Computed values

Crystal & Functional & Radius of the largest interstitial hole, to the nearest nucleus [Å] \\
\hline
asymmetric 48.2° grain boundary (5 -7 1)/(-1 -1 1) (Σ15) in fluorite CoSi2 & r2SCAN & 2.33 \\
Σ7 (321)[-111] symmetric tilt grain boundary in diamond-cubic C & r2SCAN & 1.83 \\